| compound | case | method | remark | result |
|---|---|---|---|---|
| a-HfO2 surface covered with fluorine at 6.7 atoms/nm² | HfCl4 adsorbed on a full inhibitor layer of aniline (bound by aniline → aniline*; 3.3 per nm²), less one molecule per cell,, simulation cell cross-section 1.19 nm² | r²SCAN+rVV10 | not checked against measurements; includes a rearrangement of the surface; it binds more strongly between the inhibitors; one patch of a glass that a learned potential made; the slab has a lower form | adsorption energy of the intact molecule, negative when bound -1.38 eV |
| clean W(110) | reaction MoCl5 → MoCl4* + Cl* at a full inhibitor layer of phenol (bound by phenol → C6H5O* + ½ H2; 2.7 per nm²), lateral cell area 1.48 nm², under 10 Pa of gas | transition-state theory on optB88-vdW//r²SCAN+rVV10 | not checked against measurements; a higher saddle may lie on the way; other bonds change too; the inhibitors move aside, over an unknown barrier; the product can fall back, so it assumes a further step that takes 1 s; with estimated vibrations | log10(net TOF / s⁻¹) at 250 °C, without competing reactions -2.7; log10(net TOF / s⁻¹) at 400 °C, without competing reactions -2.7; log10(net TOF / s⁻¹) at 550 °C, without competing reactions -4.7 |
| clean TiN(100) surface | TiBr4 adsorbed on a full inhibitor layer of aniline (bound by aniline → C6H6N* + ½ H2; 4.5 per nm²), lateral cell area 1.78 nm², under 10 Pa of gas | transition-state theory on optB88-vdW//r²SCAN+rVV10 | not checked against measurements; with estimated vibrations | log10 θeq of the intact molecule at 400 °C, neglecting reactions -9.6 |
| a-SiO2 (4.1 OH/nm²) | GaCl3 adsorbed on a full inhibitor layer of (dimethylamino)trimethylsilane (bound by SiMe3(NMe2) + H* → SiC3H9* + C2H7N; 2.8 per nm²), less one molecule per cell,, simulation cell cross-section 1.45 nm² | optB88-vdW//r²SCAN+rVV10 | not checked against measurements; one patch of a glass that a learned potential made; the slab has a lower form | adsorption energy of the intact molecule, negative when bound -1.05 eV |
| clean Ru(0001) | reaction Hf(NMe2)4 → C8H23HfN4* + H* (by C-H scission; Hf(NMe2)4 = tetrakis(dimethylamido)hafnium) at a full inhibitor layer of CF3C2H4SH (bound by CF3C2H4SH → C3H4SF3* + ½ H2; 5.7 per nm²), simulation cell cross-section 1.57 nm² | rev-vdW-DF2//r²SCAN+rVV10 | not checked against measurements; a surface atom is drawn up, over an unknown barrier; from a constrained structure, not a true saddle | ETS relative to the separated reactants 5.39 eV; activation energy Ea referenced to the adsorbed state 5.84 eV; transition-state destabilization by the inhibitor (positive if raised), inhibited minus uninhibited surface at their respective best sites 8.23 eV |
| clean Cu(111) | reaction HfCp(NMe2)3 → C11H22HfN3* + H* (by C-H scission; HfCp(NMe2)3 = (cyclopentadienyl)tris(dimethylamido)hafnium) at a full inhibitor layer of butanoic acid (bound by nPrCOOH → C4H7O2* + ½ H2; 6.1 per nm²), less one molecule per cell,, lateral cell area 1.48 nm², under 10 Pa of gas | transition-state theory on rev-vdW-DF2//r²SCAN+rVV10 | not checked against measurements; a higher saddle may lie on the way; a product has no bond to the surface, and might desorb; an unconfirmed saddle; assumes that the H is carried off; the inhibitors move aside, over an unknown barrier; with estimated vibrations | log10(net TOF / s⁻¹) at 150 °C, without competing reactions -32.5; log10(net TOF / s⁻¹) at 250 °C, without competing reactions -26.8; log10(net TOF / s⁻¹) at 350 °C, without competing reactions -22.9 |
| (2×1)-O/Mo(110) with 1/2 ML of O at 3-fold sites | reaction MoCl5 → MoCl4* + Cl*, simulation cell cross-section 1.12 nm² | optB88-vdW//r²SCAN+rVV10 | not checked against measurements | E(adsorbed products) − E(separated reactants) -3.72 eV |
| Si0.5Ge0.5(100), with OH on each dimer's Si and H on its Ge, on alternate sides of the row | tetrakis(dimethylamido)hafnium adsorbed on a full inhibitor layer of (dimethylamino)trimethylsilane (bound by SiMe3(NMe2) + H* → SiC3H9* + C2H7N; 3.3 per nm²), less one molecule per cell,, 1.22 nm² cell | r²SCAN+rVV10 | one random arrangement of the alloy | closest N···H contact, N of the molecule to H of the surface 1.84 Å; vertical position of the precursor's Hf atom relative to the topmost non-hydrogen atom of the unperturbed layer, positive above 1.1 Å |